Calculated properties

formula & symmetry & system & method & remark & result \\
\hline
clean Si(100)-p(2×2) with buckled dimers & - & surface Si atom (bonded to 3 Si, and to C of the adsorbate; 0.2 Å below the adsorbate-free surface's top heavy atom) beside reacted AlMe3 (split into C2H6Al (on Si) and CH3 (on Si)), coverage = 0.85/nm2 & r2SCAN on r2SCAN+rVV10 geometries & other products may be lower & ground-state Bader charge of Si 0.87 e; final-state partial charge on Si from Bader analysis, including the charge of the core hole -0.60 e \\
platinum & Fm3̄m & substitutional Si on the Pt site at the (111) intrinsic stacking fault & DFT-r2SCAN & - & Bader charge of Si at the site nearest the fault plane 1.11 e; nearest-neighbor distance of Si on the site nearest the fault plane 2.638 Å; Bader charge on Si in the bulk-like region far from the fault 1.07 e; shortest bond length of Si in the bulk-like region away from the fault 2.717 Å; V_rel (far from the fault) -2.9 Å³ \\
β-Si3N4(0001) with 6.0 NH2 and 6.0 NH per nm² & - & Si atom (in Cl3Si; bonded to 3 Cl, and to N of the surface) of the adsorbed product of the step N-H* + SiCl4 → N-SiCl3* + HCl, coverage 0.67 per nm² & r2SCAN on r2SCAN+rVV10 geometries & the product may have lower forms & ground-state Bader charge of Si 2.96 e; final-state partial charge on Si from Bader analysis, including the charge of the core hole 2.56 e; Bader electrons gained by the adsorbate upon core-hole creation (overestimates the charge transfer) 0.38 \\
Si substituting for W in amorphous WSi₂ & - & mean value over the sites sampled & DFT-r2SCAN & a learned potential made the glass & Bader partial charge of silicon 0.00 e; QTAIM atomic volume of Si 13.8 Å³; on-site magnetic moment of Si 0.0 Bohr magnetons; minimum interatomic distance to Si 2.42 Å \\
4H-carborundum & - & O_C defect, 4H polytype, charge +2, on the C site with 4 Si at 1.88 to 1.90 Å, atom: Si with 3 C at 1.84 Å and 1 O at 2.00 Å, 2.0 Å from the defect & DFT-r2SCAN & - & ground-state Bader charge of Si 2.75 e; shift in the QTAIM atomic charge of Si from its value in the defect-free crystal 0.01 e \\
gaseous bis(trimethylsilyl)selenium (Se(SiMe3)2) & - & Si atom (bonded to 3 C and Se; one of 2 alike), isolated, in vacuum & r2SCAN on r2SCAN+rVV10 geometries & - & ground-state Bader charge of Si 2.67 e; final-state partial charge on Si from Bader analysis, including the charge of the core hole 1.54 e \\
amorphous InGaZnO₄ bearing 6.9 OH groups per square nanometer & - & Si atom (in SiH2; bonded to 2 H, and to 2 O of the surface) of the adsorbed product of the step O-H* + O-SiH3* → (O)2SiH2* + H2 (earlier: SiH3(NiPr2) binds at O-H and loses NiPr2 as HNiPr2), coverage = 0.86/nm2 & r2SCAN on r2SCAN+rVV10 geometries & one small patch, and a learned potential made the glass; the surface is metastable, as it has a lower form; the product may have lower forms & ground-state Bader charge of Si 2.95 e; final-state partial charge on Si from Bader analysis, including the charge of the core hole 2.61 e; Bader electrons gained by the adsorbate upon core-hole creation (overestimates the charge transfer) 0.46 \\
Mo(110), with half a layer of O in threefold hollows (2×1) & - & Si atom (in Cl2HSi; bonded to H and 2 Cl, and to O of the surface) of reacted SiHCl3 (split into Cl2HSi (on O) and Cl (on Mo)), coverage 0.89 per nm² & r2SCAN on r2SCAN+rVV10 geometries & other products may be lower & ground-state Bader charge of Si 2.90 e; final-state partial charge on Si from Bader analysis, including the charge of the core hole 2.37 e; Bader electrons gained by the adsorbate upon core-hole creation (overestimates the charge transfer) 0.59 \\
α-quartz silicon(IV) oxide & P3₂21 & Va_O-Hᵢ associate, in the q = +1 charge state & DFT-r2SCAN & - & Q_Si (Bader, single atom at r = 1.9 Å from the defect centre) 3.21 e; q_Bader(O) averaged over 2 atoms 2.1 Å from the defect center -1.60 e; Q_O (Bader, single atom at r = 2.2 Å from the defect centre) -1.60 e; Q_Si (Bader, single atom at r = 2.6 Å from the defect centre) 3.09 e; Q_O (Bader, single atom at r = 3.1 Å from the defect centre) -1.61 e; Q_Si (Bader, single atom at r = 3.1 Å from the defect centre) 3.24 e \\
germanium & - & As_Ge-Si_Ge associate, at the measured lattice, charge +1, atom: Si with 3 Ge at 2.41 Å and 1 As at 2.43 Å, part of the defect & DFT-r2SCAN & - & ground-state Bader charge of Si 0.48 e \\
metallic silver & Fm3̄m & substitutional Si on the Ag site at the (111) intrinsic stacking fault & r2SCAN (VASP) & - & Bader charge of Si at the site nearest the fault plane 0.0 e; closest silicon–silver contact at the position nearest the plane of the fault 2.875 Å; off-center displacement of Si at the site closest to the fault plane 0.00 Å; Bader charge on Si in the bulk-like region far from the fault 0.0 e; smallest silicon–silver separation well away from the fault 2.875 Å; off-site shift Δr(Si) at a site remote from the fault 0.00 Å \\
zinc-blende Si₀.₅Ge₀.₅ & F4̄3m & Geᵢ defect, ordered alloy, q = 0 & DFT-r2SCAN & metastable, as the same atoms form a lower defect; leaves out electrons in basins with no nucleus & q_Bader(Si) averaged over 2 atoms 4.1 Å from the defect center 0.34 e; q_Bader(Ge) averaged over 4 atoms 4.5 Å from the defect center -0.33 e; q_Bader(Ge) averaged over 2 atoms 6.3 Å from the defect center -0.39 e \\
gaseous silanol (SiH3(OH)) & - & Si atom (bonded to 3 H and O), isolated, in vacuum & r2SCAN on r2SCAN+rVV10 geometries & - & ground-state Bader charge of Si 2.80 e; final-state partial charge on Si from Bader analysis, including the charge of the core hole 2.16 e \\
O(2×2)/Ru(0001) surface with hcp-site O at 1/4 ML coverage & - & Si atom (bonded to 3 H and N; Si-N 1.74 Å; one of 2 alike) of intact adsorbed trisilylamine, coverage = 0.99/nm2 & r2SCAN on r2SCAN+rVV10 geometries & at best metastable, as a reacted form is lower & ground-state Bader charge of Si 2.71 e; final-state partial charge on Si from Bader analysis, including the charge of the core hole 1.84 e; Bader electrons gained by the adsorbate upon core-hole creation (overestimates the charge transfer) 0.59 \\
pristine NiSi(010) in the Pnma setting with b as the smallest lattice parameter & - & surface Si atom (bonded to 6 Ni, and to Si of the adsorbate; 1.4 Å below the adsorbate-free surface's top heavy atom) beside reacted SiH2 (split into SiH (on Ni and Si) and H (on Ni)), coverage = 0.89/nm2 & r2SCAN on r2SCAN+rVV10 geometries & the thin slab distorts; the surface is metastable, as it has a lower form; other products may be lower & ground-state Bader charge of Si 0.52 e; final-state partial charge on Si from Bader analysis, including the charge of the core hole -0.39 e \\
clean CoSi₂(111) with the surface stacking sequence Si/Co/Si & - & Si atom (bonded to H and 3 N) of intact adsorbed SiH(NMe2)3, coverage = 0.91/nm2 & r2SCAN on r2SCAN+rVV10 geometries & at best metastable, as a reacted form is lower; the hole is probably overscreened in this small cell & final-state partial charge on Si from Bader analysis, including the charge of the core hole 2.41 e; Bader electrons gained by the adsorbate upon core-hole creation (overestimates the charge transfer) 0.52 \\